Computed values

At the HSE level, a Sc dopant on a Sn site in cassiterite (SnO2) (charge +1, spin 1, about C2v symmetry, nucleus: Sn with 6 O at 2.06 to 2.08 Å, 3.61 Å from the atom with the most spin, mean of 4 alike) (remark: the isotropic part lacks core polarization) shows an A(¹¹⁹Sn) principal value (smallest in magnitude) of 10.7 MHz, a principal ¹¹⁹Sn hyperfine coupling constant of intermediate magnitude of 12.4 MHz and a largest-magnitude principal value of the ¹¹⁹Sn hyperfine tensor of 12.7 MHz.